First-principles data

Within transition-state theory with Eckart tunneling on ωB97M-V//ωB97X-D3(BJ), the abstraction Nb(CH₃)₃Cl₂(g) + Cl(g) → Nb(CH₂)(CH₃)₂Cl₂(g) + HCl(g) (remark: not checked against measurements) is found to have a log10 of the rate constant in cm³ molecule⁻¹ s⁻¹ (100 °C, high-pressure limit) of -10.2, a log10 of the rate constant in cm³ molecule⁻¹ s⁻¹ (200 °C, high-pressure limit) of -10.4, a log10 of the rate constant in cm³ molecule⁻¹ s⁻¹ (300 °C, high-pressure limit) of -10.5 and a log10 of the rate constant in cm³ molecule⁻¹ s⁻¹ (400 °C, high-pressure limit) of -10.6.

the gas-phase conversion of Hf(NH₂)I₃ to Hf(NH₂)₂I₂ via protonolysis by NH₃ with release of HI was studied in transition-state theory with Eckart tunneling on r2SCAN-D4//ωB97X-D3(BJ) (remark: the same calculation in ωB97M-V missed its lab check on rates), where its log10 of the rate constant in cm³ molecule⁻¹ s⁻¹ (100 °C, high-pressure limit) equals -22.7, its log10 of the rate constant in cm³ molecule⁻¹ s⁻¹ (200 °C, high-pressure limit) equals -20.9, its log10 of the rate constant in cm³ molecule⁻¹ s⁻¹ (300 °C, high-pressure limit) equals -19.7 and its log10 of the rate constant in cm³ molecule⁻¹ s⁻¹ (400 °C, high-pressure limit) equals -18.8.

the exchange reaction InF₃(g) + SiH(CH₃)₃(g) → InHF₂(g) + SiF(CH₃)₃(g) was studied in transition-state theory with Eckart tunneling on PW6B95-D3(BJ)//ωB97X-D3(BJ) (remark: not checked against measurements; overstated, as the saddle lies below the reactants), where its log10 of the rate constant in cm³ molecule⁻¹ s⁻¹ (100 °C, high-pressure limit) equals -10.6, its log10 of the rate constant in cm³ molecule⁻¹ s⁻¹ (200 °C, high-pressure limit) equals -11.4, its log10 of the rate constant in cm³ molecule⁻¹ s⁻¹ (300 °C, high-pressure limit) equals -11.9 and its log10 of the rate constant in cm³ molecule⁻¹ s⁻¹ (400 °C, high-pressure limit) equals -12.2.

the gas-phase conversion of Ru(NH₂)₂F₃ to Ru(NH₂)₃F₂ via protonolysis by NH₃ with release of HF was studied in transition-state theory with Eckart tunneling on PW6B95-D3(BJ)//ωB97X-D3(BJ) (remark: the same calculation in ωB97M-V missed its lab check on rates), where its log10 of the rate constant in cm³ molecule⁻¹ s⁻¹ (100 °C, high-pressure limit) equals -15.3, its log10 of the rate constant in cm³ molecule⁻¹ s⁻¹ (200 °C, high-pressure limit) equals -14.9, its log10 of the rate constant in cm³ molecule⁻¹ s⁻¹ (300 °C, high-pressure limit) equals -14.6 and its log10 of the rate constant in cm³ molecule⁻¹ s⁻¹ (400 °C, high-pressure limit) equals -14.4.

the gas-phase conversion of WF₆ to W(PH₂)F₅ via protonolysis by PH₃ with release of HF was studied in transition-state theory with Eckart tunneling on r2SCAN-D4//ωB97X-D3(BJ) (remark: the same calculation in ωB97M-V missed its lab check on rates), where its log10 of the rate constant in cm³ molecule⁻¹ s⁻¹ (100 °C, high-pressure limit) equals -35.0, its log10 of the rate constant in cm³ molecule⁻¹ s⁻¹ (200 °C, high-pressure limit) equals -30.4, its log10 of the rate constant in cm³ molecule⁻¹ s⁻¹ (300 °C, high-pressure limit) equals -27.3 and its log10 of the rate constant in cm³ molecule⁻¹ s⁻¹ (400 °C, high-pressure limit) equals -25.1.

the bimolecular gas-phase abstraction step CH₃ + W(CH₃)₆ → CH₄ + W(CH₂)(CH₃)₅ was studied in transition-state theory with Eckart tunneling on ωB97M-V//ωB97X-D3(BJ) (remark: not checked against measurements), where its log10 of the rate constant in cm³ molecule⁻¹ s⁻¹ (100 °C, high-pressure limit) equals -17.3, its log10 of the rate constant in cm³ molecule⁻¹ s⁻¹ (200 °C, high-pressure limit) equals -16.5, its log10 of the rate constant in cm³ molecule⁻¹ s⁻¹ (300 °C, high-pressure limit) equals -15.9 and its log10 of the rate constant in cm³ molecule⁻¹ s⁻¹ (400 °C, high-pressure limit) equals -15.4.

Within transition-state theory with Eckart tunneling on r2SCAN-D4//ωB97X-D3(BJ), the gas-phase protolysis Ta(OH)2Cl3 + H2O → Ta(OH)3Cl2 + HCl (remark: the same calculation in ωB97M-V missed its lab check on rates) is found to have a log10 of the rate constant in cm³ molecule⁻¹ s⁻¹ (100 °C, high-pressure limit) of -12.8, a log10 of the rate constant in cm³ molecule⁻¹ s⁻¹ (200 °C, high-pressure limit) of -12.9, a log10 of the rate constant in cm³ molecule⁻¹ s⁻¹ (300 °C, high-pressure limit) of -13.0 and a log10 of the rate constant in cm³ molecule⁻¹ s⁻¹ (400 °C, high-pressure limit) of -13.0.

Within transition-state theory with Eckart tunneling on r2SCAN-D4//ωB97X-D3(BJ), the gas-phase ligand exchange Ti(CH3)2Cp2 + AlCl3 → Ti(CH3)2CpCl + AlCpCl2 (remark: not checked against measurements; a lower saddle may exist) is found to have a log10 of the rate constant in cm³ molecule⁻¹ s⁻¹ (100 °C, high-pressure limit) of -17.3, a log10 of the rate constant in cm³ molecule⁻¹ s⁻¹ (200 °C, high-pressure limit) of -16.8, a log10 of the rate constant in cm³ molecule⁻¹ s⁻¹ (300 °C, high-pressure limit) of -16.5 and a log10 of the rate constant in cm³ molecule⁻¹ s⁻¹ (400 °C, high-pressure limit) of -16.2.

the gas-phase addition Mo((CH3)3CN)2Cl2 + H2 → MoH((CH3)3CNH)((CH3)3CN)Cl2 was studied in transition-state theory with Eckart tunneling on r2SCAN-D4//ωB97X-D3(BJ) (remark: not checked against measurements; may be far slower at low pressure), where its log10 of the rate constant in cm³ molecule⁻¹ s⁻¹ (100 °C, high-pressure limit) equals -30.9, its log10 of the rate constant in cm³ molecule⁻¹ s⁻¹ (200 °C, high-pressure limit) equals -27.1, its log10 of the rate constant in cm³ molecule⁻¹ s⁻¹ (300 °C, high-pressure limit) equals -24.6 and its log10 of the rate constant in cm³ molecule⁻¹ s⁻¹ (400 °C, high-pressure limit) equals -22.7.

Within transition-state theory with Eckart tunneling on r2SCAN-D4//ωB97X-D3(BJ), the gas-phase oxidative addition Cu(hfac) + CH3OH → CuH(CH3O)(hfac) (hfac: hexafluoroacetylacetonate) (remark: the same calculation in ωB97M-V missed its lab check on rates; in ωB97M-V at 300 °C it's limited by the product's own Gibbs energy, so only an upper bound; a species has a lower, rearranged form; may be far slower at low pressure) is found to have a log10 of the rate constant in cm³ molecule⁻¹ s⁻¹ (100 °C, high-pressure limit) of -20.4, a log10 of the rate constant in cm³ molecule⁻¹ s⁻¹ (200 °C, high-pressure limit) of -19.2, a log10 of the rate constant in cm³ molecule⁻¹ s⁻¹ (300 °C, high-pressure limit) of -18.4 and a log10 of the rate constant in cm³ molecule⁻¹ s⁻¹ (400 °C, high-pressure limit) of -17.8.

the gas-phase ligand exchange Ga(CH3)3 + Si(CH3)3(N(CH3)2) → Ga(N(CH3)2)(CH3)2 + Si(CH3)4 was studied in transition-state theory with Eckart tunneling on PBE0-D3(BJ)//ωB97X-D3(BJ) (remark: not checked against measurements), where its log10 of the rate constant in cm³ molecule⁻¹ s⁻¹ (100 °C, high-pressure limit) equals -33.4, its log10 of the rate constant in cm³ molecule⁻¹ s⁻¹ (200 °C, high-pressure limit) equals -30.0, its log10 of the rate constant in cm³ molecule⁻¹ s⁻¹ (300 °C, high-pressure limit) equals -27.7 and its log10 of the rate constant in cm³ molecule⁻¹ s⁻¹ (400 °C, high-pressure limit) equals -26.1.

the gas-phase reaction Hf(CH3)2Cp2 + SiCl(OSiH3)3 → Hf(CH3)2CpCl + Si(OSiH3)3(cyclo[CHCHCHCHCH]) (second reactant: a molecular model of a chloride; surface modeled: silica) was studied in transition-state theory with Eckart tunneling on PBE0-D3(BJ)//ωB97X-D3(BJ) (remark: not checked against measurements), where its log10 of the rate constant in cm³ molecule⁻¹ s⁻¹ (100 °C, high-pressure limit) equals -38.2, its log10 of the rate constant in cm³ molecule⁻¹ s⁻¹ (200 °C, high-pressure limit) equals -33.8, its log10 of the rate constant in cm³ molecule⁻¹ s⁻¹ (300 °C, high-pressure limit) equals -30.9 and its log10 of the rate constant in cm³ molecule⁻¹ s⁻¹ (400 °C, high-pressure limit) equals -28.8.

the gas-phase oxidative addition Ru(acac)2(CO) + CH3CH2I → Ru(C2H5)(acac)2I(CO) (acac: acetylacetonate) was studied in transition-state theory with Eckart tunneling on PW6B95-D3(BJ)//ωB97X-D3(BJ) (remark: the same calculation in ωB97M-V missed its lab check on rates; part of the path wasn't followed, so the barrier may be higher; may be far slower at low pressure; backside and radical paths weren't searched), where its log10 of the rate constant in cm³ molecule⁻¹ s⁻¹ (100 °C, high-pressure limit) equals -27.6, its log10 of the rate constant in cm³ molecule⁻¹ s⁻¹ (200 °C, high-pressure limit) equals -25.0, its log10 of the rate constant in cm³ molecule⁻¹ s⁻¹ (300 °C, high-pressure limit) equals -23.3 and its log10 of the rate constant in cm³ molecule⁻¹ s⁻¹ (400 °C, high-pressure limit) equals -22.1.